Simulation summary

a-InGaZnO4 (cooling rate 270 K/ps), O atom (bonded to 2 In and 1 Ga; to 2 In, 1 Ga and 1 Zn without the defect; 3.06 Å from the defect) at an O vacancy (charge +2; the missing O was bonded to 1 In, 1 Ga and 1 Zn; nearest metals In at 2.6 Å, Zn at 2.7 Å, Zn at 2.8 Å, Ga at 2.9 Å and In at 3.1 Å) by LAK on r²SCAN geometries (remark: such values missed their lab check; a learned potential made the glass; includes a lasting rearrangement of the glass) → NQCC C_Q for ¹⁷O 4.47 MHz